Simulation summary

| compound | case | functional | remark | result |
|---|---|---|---|---|
| glassy SiO2 | one CO2 molecule | transition-state theory on r²SCAN on r²SCAN+rVV10 geometries | not checked against measurements; a learned potential made the glass; may hold only below about 10^4 Pa; uncertain by an order of magnitude or more; a real film may be far more permeable | log10 of the permeability in mol/(m s Pa) (dilute gas, 25 °C, median over 5 cells) -32.6 |
| amorphous SiOCN with 11% H (modelled as Si40O40N18C10H14) | one HCl molecule, at one cell's bottleneck, in a ring of 7 Si, 2 N and 5 O atoms, centred 1.75 Å from the nearest atom of the undisturbed glass, closest contact H to O 1.84 Å | transition-state theory on r²SCAN+rVV10 | not checked against measurements; the glass is a bond-switching model; may hold only below about 10^3 Pa; for the intact gas, which may also react with the glass; uncertain by an order of magnitude or more; a real film may be far more permeable | log10 of the permeability in mol/(m s Pa) (that cell's, dilute gas, 25 °C) -61.3 |